DFT results

* wurtzite GaN (P63mc), interstitial Fe, charge +2, 4 unpaired electrons: HSE (remark: the force constants are rough) on-site force constant of Fe (softest direction) 9.7 eV/Å², on-site force constant of Fe (intermediate direction) 16.4 eV/Å², on-site force constant of Fe (stiffest direction) 16.4 eV/Å²